| compound | space group | system | method | remark | result |
|---|---|---|---|---|---|
| Sr2SnTiO6 | I4/m | - | DFT-PBE | - | volume per atom 13 Å³/atom |
| TaNbO₅ | Pmn2₁ | biaxially strained by +3% in the (001) plane, cell otherwise fixed | DFT-PBEsol | - | average nearest-neighbor distance ⟨dNN⟩ 1.887 Å; minimum distance from O to its nearest neighbors 1.782 Å; distance from O to its farthest first-shell neighbor 2.219 Å |
| LaY | P-6m2 | at 8 GPa | DFT-PBE | without LO-TO splitting | highest Γ-point phonon frequency 131 cm-1 |
| ZnAl | Cm | -1% equibiaxial strain in (001) | DFT-PBEsol | - | computed energy gap 0.0 eV |
| HfNiSi₂ | Pmn2₁ | - | PET-OMat-S (machine-learned potential) | - | volume per atom 14 Å³/atom |
| Ga₃AlAs₃Sb | Cm | - | GFN1-xTB (tight binding) | - | volume per atom 25 Å³/atom |
| β-cristobalite silicon(IV) oxide | I4̄2d | +0.5% equibiaxial strain in (001) | DFT-PBE | - | strain energy -0.025 meV per atom; mean biaxial stress (tension positive) 0.225 GPa |
| AgIn₂Sn₂ | I4mm | -2.25% equibiaxial strain in (001) | PBE+D3(BJ) | - | mean density of states in a window of roughly ±0.2 eV centred on EF 0.459 states/eV per atom; strain energy 2.908 meV per atom; mean biaxial stress (tension positive) -0.436 GPa |
| aluminium monosulfide | - | two-dimensional structure, cell parameters taken from GaS | DFT (r2SCAN) | - | lowest zone-center optical phonon frequency (negative if imaginary) 90.15 cm-1 |
| MnFeNi₆ | P4/mmm | - | WC | - | mean density of states in a window of roughly ±0.4 eV centred on EF 0.897 states/eV per atom; degree of spin polarisation around EF -17.70 %; highest spin moment of any atom 3.099 μ_B |
| GaInAl₂N₄ | P4/mmm | - | PET-OMat-S+D3(BJ) (machine-learned potential) | - | G_VRH 139.0 GPa; Hill-averaged Young's modulus 338.0 GPa; elastic stiffness coefficient c11 427.9 GPa; elastic stiffness coefficient c12 44.80 GPa; elastic stiffness coefficient c13 131.2 GPa; elastic stiffness coefficient c33 314.0 GPa |
| ZrTa₂C₃ | C2/m | - | DFT (r2SCAN) | - | mean density of states in a window of roughly ±0.4 eV centred on EF 0.269 states/eV per atom; energy per atom referenced to the P21/m atomic arrangement 0.484 meV per atom |
| zinc monoxide | - | - | DFT-PBE | - | lowest zone-center optical phonon frequency (negative if imaginary) 90.80 cm-1 |
| SrHfFe₂Ga₁₀ | Pmmm | - | DFT (LDA) | - | ΔEf -0.3 eV/atom |
| manganese distannide | Fddd | - | DFT (r2SCAN) | not the ground state | net spin moment 1.1 μ_B/atom |
| K₂NaGaP₂ | Ibam | uniaxial strain ∥ [010]: +3% | HSE06@PBE | - | computed min. direct gap 1.898 eV |